Simulation summary

We ran harmonic transition-state theory on RPBE//rev-vdW-DF2 on the elementary step H2* → 2H* on Ru(0001) in the presence of 5.9 C2H5* per nm² (supercell area of 1.02 nm²) (remark: a stray imaginary mode, so a lower structure may lie near; an adsorbed state may be short-lived; getting through the layer probably has a higher barrier; no saddle, as the path falls straight to the products) and found that its decadic logarithm of the forward rate coefficient in s⁻¹ at 200 °C is 9.5, its decadic logarithm of the forward rate coefficient in s⁻¹ at 300 °C is 9.7 and its decadic logarithm of the forward rate coefficient in s⁻¹ at 400 °C is 9.8. When MoOF4* → MoOF3* + F* on Mo(110) is calculated with harmonic transition-state theory on rev-vdW-DF2 (remark: this method missed its lab check on barriers; it probably has a faster way to split), the decadic logarithm of the forward rate coefficient in s⁻¹ at 200 °C is 10.6, the decadic logarithm of the forward rate coefficient in s⁻¹ at 300 °C is 10.9, the decadic logarithm of the forward rate coefficient in s⁻¹ at 400 °C is 11.2, the log10 of the reverse rate coefficient in s⁻¹ per surface site at 300 °C, for unit coverages of the reacting species is 5.2 and the base-10 logarithm of the reactive sticking coefficient at 300 °C is 0.0. When the reaction CN* → C* + N* on Si-terminated IrSi(011) (axes b < a < c) is calculated with harmonic transition-state theory on rev-vdW-DF2 (remark: this method missed its lab check on barriers; the barrier may be too low, as DFT didn't follow the whole path), the decadic logarithm of the forward rate coefficient in s⁻¹ at 200 °C is -18.9, the decadic logarithm of the forward rate coefficient in s⁻¹ at 300 °C is -13.4, the decadic logarithm of the forward rate coefficient in s⁻¹ at 400 °C is -9.5 and the log10 of the reverse rate coefficient in s⁻¹ per surface site at 300 °C, for unit coverages of the reacting species is 5.0. We ran harmonic transition-state theory on optB88-vdW//rev-vdW-DF2 on the dissociation of adsorbed CCHN into adsorbed CHC and N on the Al/Ni-terminated NiAl(110) surface (remark: the same calculation in rev-vdW-DF2 missed its lab check on barriers) and found that its decadic logarithm of the forward rate coefficient in s⁻¹ at 200 °C is 0.4, its decadic logarithm of the forward rate coefficient in s⁻¹ at 300 °C is 2.7, its decadic logarithm of the forward rate coefficient in s⁻¹ at 400 °C is 4.4 and its log10 of the reverse rate coefficient in s⁻¹ per surface site at 300 °C, for unit coverages of the reacting species is 0.8. We ran harmonic transition-state theory on RPBE//rev-vdW-DF2 on the elementary step HCOOH* → HCO* + OH* on Rh(111) at an Cl precoverage of 6.0 nm⁻² (supercell area of 1.01 nm²) (remark: the barrier may be too high, as the path starts above the reactants' lowest state; the reactant is unbound in this method, so this means little) and found that its decadic logarithm of the forward rate coefficient in s⁻¹ at 200 °C is -2.2, its decadic logarithm of the forward rate coefficient in s⁻¹ at 300 °C is 0.3 and its decadic logarithm of the forward rate coefficient in s⁻¹ at 400 °C is 2.1. We ran harmonic transition-state theory on rev-vdW-DF2 on the reaction Ir(EtCp)(chd)* → Ir(cyclo[C(CHCH3)CHCHCHCH])(chd)* + H* on Ir(111) precovered with 7.4 O per nm² (1.61 nm² cell, chd: 1,3-cyclohexadiene) (remark: this method missed its lab check on clean surfaces' barriers; includes a transfer of charge that depends on the cell, and is probably overstated; an adsorbed state may be short-lived; the barrier may be too high, as the path starts above the reactants' lowest state; may be too fast, as any rise to the separated fragments isn't counted) and found that its decadic logarithm of the forward rate coefficient in s⁻¹ at 200 °C is 2.8, its decadic logarithm of the forward rate coefficient in s⁻¹ at 300 °C is 4.4 and its decadic logarithm of the forward rate coefficient in s⁻¹ at 400 °C is 5.6. When cleavage of adsorbed cyclo[CH(SiI)CHCHCHCH] into adsorbed cyclopentadienyl and adsorbed SiI on the mixed Co/Si-terminated CoSi(100) surface is calculated with harmonic transition-state theory on optB88-vdW//rev-vdW-DF2 (remark: the same calculation in rev-vdW-DF2 missed its lab check on barriers), the decadic logarithm of the forward rate coefficient in s⁻¹ at 200 °C is 5.9, the decadic logarithm of the forward rate coefficient in s⁻¹ at 300 °C is 7.4, the decadic logarithm of the forward rate coefficient in s⁻¹ at 400 °C is 8.4 and the log10 of the reverse rate coefficient in s⁻¹ per surface site at 300 °C, for unit coverages of the reacting species is 6.5. We ran harmonic transition-state theory on r2SCAN+rVV10//rev-vdW-DF2 on the reaction H2* → 2 H* on Si-terminated tetragonal MoSi2(112) precovered with 3.2 CH per nm² (1.24 nm² cell) (remark: the same calculation in rev-vdW-DF2 missed its lab check on clean surfaces' barriers; the surface itself rearranges) and found that its decadic logarithm of the forward rate coefficient in s⁻¹ at 200 °C is 5.1, its decadic logarithm of the forward rate coefficient in s⁻¹ at 300 °C is 6.0, its decadic logarithm of the forward rate coefficient in s⁻¹ at 400 °C is 6.6, its log10 of the reverse rate coefficient in s⁻¹ per surface site at 300 °C, for unit coverages of the reacting species is -4.2 and its log10 of the probability of reaction per impinging gas molecule at 300 °C, provided the layer does not block it is -5.9.